First-principles data

HSE06 gives interstitial H in amorphous Ga-Zn-O with an Ga/Zn atomic ratio of 2/1 (Fermi level at the conduction band edge, relative to ½H$_2$) (remark: a learned potential made the glass; not checked against measurements) a standard deviation over samples of the lowest formation energy among all sites, charge +1 of 0.16 eV and a sample-to-sample standard deviation of the defect formation energy at the lowest-energy site (q = -1, only hydride configurations counted at q = -1) of 0.33 eV. HSE06 (relaxed in HSE06) gives missing oxygen atom in amorphous In-Ga-Zn oxide with In, Ga and Zn in the atomic ratio 3:2:1 (Fermi level at the conduction band edge, relative to ½O$_2$) (remark: a learned potential made the glass; not checked against measurements) a standard deviation over samples of the lowest formation energy among all sites, charge +2 of 0.21 eV and a standard deviation over samples of the lowest formation energy among all sites, charge 0 of 0.36 eV. HISS predicts that an O vacancy in amorphous In-Ga-Zn oxide (In:Ga:Zn = 5:1:6) (Fermi level at the conduction band minimum, against ½O2) (remark: a learned potential made the glass; not checked against measurements) has a standard deviation over samples of the lowest formation energy among all sites, charge +2 of 0.40 eV and a standard deviation over samples of the lowest formation energy among all sites, charge 0 of 0.27 eV. HSE06 predicts that interstitial H in amorphous In-Zn-O with an In/Zn atomic ratio of 1/2 (Fermi level at the conduction band edge, relative to ½H$_2$) (remark: a learned potential made the glass; not checked against measurements) has a standard deviation over samples of the lowest formation energy among all sites, charge +1 of 0.14 eV and a sample-to-sample standard deviation of the defect formation energy at the lowest-energy site (q = -1, only hydride configurations counted at q = -1) of 0.12 eV. r2SCAN predicts that missing oxygen atom in amorphous In-Ga-Zn oxide with In, Ga and Zn in the atomic ratio 2:1:2 (Fermi level at the conduction band edge, relative to ½O$_2$) (remark: a learned potential made the glass; not checked against measurements) has a standard deviation over samples of the lowest formation energy among all sites, charge +2 of 0.15 eV and a standard deviation over samples of the lowest formation energy among all sites, charge 0 of 0.14 eV. HSE06 predicts that O-vacancy defect in an a-Ga-Zn-O film composition of Ga:Zn = 1:2 (atomic) (Fermi level at the conduction band edge, relative to ½O$_2$) (remark: a learned potential made the glass; not checked against measurements) has a standard deviation over samples of the lowest formation energy among all sites, charge +2 of 0.29 eV and a standard deviation over samples of the lowest formation energy among all sites, charge 0 of 0.10 eV. HISS gives V_O in a-InGaZnO$_4$ (Fermi level at the conduction band edge, relative to ½O$_2$) (remark: a learned potential made the glass; not checked against measurements) a standard deviation over samples of the lowest formation energy among all sites, charge +2 of 0.23 eV and a standard deviation over samples of the lowest formation energy among all sites, charge 0 of 0.35 eV. r2SCAN predicts that V_O in a-Ga$_2$O$_3$ (Fermi level at the conduction band edge, relative to ½O$_2$) (remark: a learned potential made the glass; not checked against measurements) has a standard deviation over samples of the lowest formation energy among all sites, charge +2 of 0.31 eV and a standard deviation over samples of the lowest formation energy among all sites, charge 0 of 0.12 eV. DD-PBE0 predicts that O-vacancy defect in an a-In-Zn-O film composition of In:Zn = 1:5 (atomic) (Fermi level at the conduction band edge, relative to ½O$_2$) (remark: a learned potential made the glass; not checked against measurements) has a standard deviation over samples of the lowest formation energy among all sites, charge +2 of 0.24 eV and a standard deviation over samples of the lowest formation energy among all sites, charge 0 of 0.23 eV. r2SCAN predicts that hydrogen interstitial (H_i) in a-In-Ga-Zn-O with In:Ga:Zn = 1:3:6 (Fermi level at the conduction band edge, relative to ½H$_2$) (remark: a learned potential made the glass; not checked against measurements) has a standard deviation over samples of the lowest formation energy among all sites, charge +1 of 0.12 eV and a sample-to-sample standard deviation of the defect formation energy at the lowest-energy site (q = -1, only hydride configurations counted at q = -1) of 0.33 eV. DD-PBE0 gives interstitial H in amorphous Ga-Zn-O with an Ga/Zn atomic ratio of 1/1 (Fermi level at the conduction band edge, relative to ½H$_2$) (remark: a learned potential made the glass; not checked against measurements) a standard deviation over samples of the lowest formation energy among all sites, charge +1 of 0.08 eV and a sample-to-sample standard deviation of the defect formation energy at the lowest-energy site (q = -1, only hydride configurations counted at q = -1) of 0.32 eV. r2SCAN gives missing oxygen atom in amorphous In-Ga-Zn oxide with In, Ga and Zn in the atomic ratio 10:1:1 (Fermi level at the conduction band edge, relative to ½O$_2$) (remark: a learned potential made the glass; not checked against measurements) a standard deviation over samples of the lowest formation energy among all sites, charge +2 of 0.25 eV and a standard deviation over samples of the lowest formation energy among all sites, charge 0 of 0.19 eV. r2SCAN gives O-vacancy defect in an a-In-Ga-O film composition of In:Ga = 3:1 (atomic) (Fermi level at the conduction band edge, relative to ½O$_2$) (remark: a learned potential made the glass; not checked against measurements) a standard deviation over samples of the lowest formation energy among all sites, charge +2 of 0.22 eV and a standard deviation over samples of the lowest formation energy among all sites, charge 0 of 0.21 eV. HISS gives an O vacancy in amorphous Ga-Zn oxide (Ga:Zn = 5:1) (Fermi level at the conduction band minimum, against ½O2) (remark: a learned potential made the glass; not checked against measurements) a standard deviation over samples of the lowest formation energy among all sites, charge +2 of 0.32 eV and a standard deviation over samples of the lowest formation energy among all sites, charge 0 of 0.17 eV. DD-PBE0 gives missing oxygen atom in amorphous In-Ga-Zn oxide with In, Ga and Zn in the atomic ratio 1:4:1 (Fermi level at the conduction band edge, relative to ½O$_2$) (remark: a learned potential made the glass; not checked against measurements) a standard deviation over samples of the lowest formation energy among all sites, charge +2 of 0.36 eV and a standard deviation over samples of the lowest formation energy among all sites, charge 0 of 0.27 eV. r2SCAN predicts that H at an interstitial site in a-In$_2$O$_3$ (Fermi level at the conduction band edge, relative to ½H$_2$) (remark: a learned potential made the glass; not checked against measurements) has a standard deviation over samples of the lowest formation energy among all sites, charge +1 of 0.06 eV and a sample-to-sample standard deviation of the defect formation energy at the lowest-energy site (q = -1, only hydride configurations counted at q = -1) of 0.24 eV. r2SCAN gives O-vacancy defect in an a-In-Ga-O film composition of In:Ga = 1:1 (atomic) (Fermi level at the conduction band edge, relative to ½O$_2$) (remark: a learned potential made the glass; not checked against measurements) a standard deviation over samples of the lowest formation energy among all sites, charge +2 of 0.14 eV and a standard deviation over samples of the lowest formation energy among all sites, charge 0 of 0.21 eV. r2SCAN predicts that missing oxygen atom in amorphous In-Ga-Zn oxide with In, Ga and Zn in the atomic ratio 2:1:1 (Fermi level at the conduction band edge, relative to ½O$_2$) (remark: a learned potential made the glass; not checked against measurements) has a standard deviation over samples of the lowest formation energy among all sites, charge +2 of 0.09 eV and a standard deviation over samples of the lowest formation energy among all sites, charge 0 of 0.28 eV. HISS gives an O vacancy in amorphous In-Ga-Zn oxide (In:Ga:Zn = 2:3:1) (Fermi level at the conduction band minimum, against ½O2) (remark: a learned potential made the glass; not checked against measurements) a standard deviation over samples of the lowest formation energy among all sites, charge +2 of 0.27 eV and a standard deviation over samples of the lowest formation energy among all sites, charge 0 of 0.21 eV. HSE06 predicts that O-vacancy defect in an a-Ga-Zn-O film composition of Ga:Zn = 1:5 (atomic) (Fermi level at the conduction band edge, relative to ½O$_2$) (remark: a learned potential made the glass; not checked against measurements) has a standard deviation over samples of the lowest formation energy among all sites, charge +2 of 0.24 eV and a standard deviation over samples of the lowest formation energy among all sites, charge 0 of 0.20 eV. HISS predicts that interstitial H in amorphous In-Ga-O with an In/Ga atomic ratio of 2/1 (Fermi level at the conduction band edge, relative to ½H$_2$) (remark: a learned potential made the glass; not checked against measurements) has a standard deviation over samples of the lowest formation energy among all sites, charge +1 of 0.19 eV and a sample-to-sample standard deviation of the defect formation energy at the lowest-energy site (q = -1, only hydride configurations counted at q = -1) of 0.24 eV. DD-PBE0 gives missing oxygen atom in amorphous In-Ga-Zn oxide with In, Ga and Zn in the atomic ratio 4:1:1 (Fermi level at the conduction band edge, relative to ½O$_2$) (remark: a learned potential made the glass; not checked against measurements) a standard deviation over samples of the lowest formation energy among all sites, charge +2 of 0.35 eV and a standard deviation over samples of the lowest formation energy among all sites, charge 0 of 0.15 eV. HISS predicts that O-vacancy defect in an a-In-Zn-O film composition of In:Zn = 1:3 (atomic) (Fermi level at the conduction band edge, relative to ½O$_2$) (remark: a learned potential made the glass; not checked against measurements) has a standard deviation over samples of the lowest formation energy among all sites, charge +2 of 0.42 eV and a standard deviation over samples of the lowest formation energy among all sites, charge 0 of 0.36 eV. HSE06 gives O-vacancy defect in an a-In-Ga-O film composition of In:Ga = 1:2 (atomic) (Fermi level at the conduction band edge, relative to ½O$_2$) (remark: a learned potential made the glass; not checked against measurements) a standard deviation over samples of the lowest formation energy among all sites, charge +2 of 0.23 eV and a standard deviation over samples of the lowest formation energy among all sites, charge 0 of 0.17 eV. HISS gives O-vacancy defect in an a-In-Zn-O film composition of In:Zn = 5:1 (atomic) (Fermi level at the conduction band edge, relative to ½O$_2$) (remark: a learned potential made the glass; not checked against measurements) a standard deviation over samples of the lowest formation energy among all sites, charge +2 of 0.24 eV and a standard deviation over samples of the lowest formation energy among all sites, charge 0 of 0.34 eV. DD-PBE0 gives hydrogen interstitial (H_i) in a-In-Ga-Zn-O with In:Ga:Zn = 5:1:3 (Fermi level at the conduction band edge, relative to ½H$_2$) (remark: a learned potential made the glass; not checked against measurements) a standard deviation over samples of the lowest formation energy among all sites, charge +1 of 0.14 eV and a sample-to-sample standard deviation of the defect formation energy at the lowest-energy site (q = -1, only hydride configurations counted at q = -1) of 0.33 eV. HSE06 predicts that O-vacancy defect in an a-In-Ga-O film composition of In:Ga = 1:5 (atomic) (Fermi level at the conduction band edge, relative to ½O$_2$) (remark: a learned potential made the glass; not checked against measurements) has a standard deviation over samples of the lowest formation energy among all sites, charge +2 of 0.17 eV and a standard deviation over samples of the lowest formation energy among all sites, charge 0 of 0.20 eV. r2SCAN gives missing oxygen atom in amorphous In-Ga-Zn oxide with In, Ga and Zn in the atomic ratio 3:1:1 (Fermi level at the conduction band edge, relative to ½O$_2$) (remark: a learned potential made the glass; not checked against measurements) a standard deviation over samples of the lowest formation energy among all sites, charge +2 of 0.33 eV and a standard deviation over samples of the lowest formation energy among all sites, charge 0 of 0.17 eV. HSE06 (relaxed in HSE06) gives interstitial H in amorphous In-Zn oxide (In:Zn = 1:1) (Fermi level at the conduction band minimum, against ½H2) (remark: a learned potential made the glass; not checked against measurements) a standard deviation over samples of the lowest formation energy among all sites, charge +1 of 0.13 eV and a sample-to-sample standard deviation of the defect formation energy at the lowest-energy site (q = -1, only hydride configurations counted at q = -1) of 0.22 eV.